Computed values

* wurtzite GaN, Fe_Ga-B_Ga pair, charge 0, spin 5/2, about C1 symmetry, nucleus: Ga with 4 N at 1.94 to 1.95 Å, 3.22 Å from the atom with the most spin: DFT-HSE06 (remark: the isotropic part lacks core polarization) isotropic ⁶⁹Ga hyperfine coupling a 6.81 MHz, axial ⁶⁹Ga hyperfine coupling b (A∥ = a + 2b) 1.00 MHz